Simulation summary

[PBEsol on HSE06 geometries] β-silicon nitride in P63/m, #176, Pt at an interstitial site (Pt(i)), charge +1, spin 1/2, about Ci symmetry, nucleus: N with 3 Si at 1.77 Å and 1 Pt at 2.40 Å, 2.4 Å from the atom with the most spin, mean of 4 alike: ¹⁴N isotropic hyperfine coupling constant = 16.7 MHz, nitrogen-14 anisotropic hyperfine parameter (A∥ − a)/2 = 4.40 MHz, ¹⁴N nuclear quadrupole coupling constant = -0.73 MHz, Voronoi atomic spin population ρ = 0.085 electrons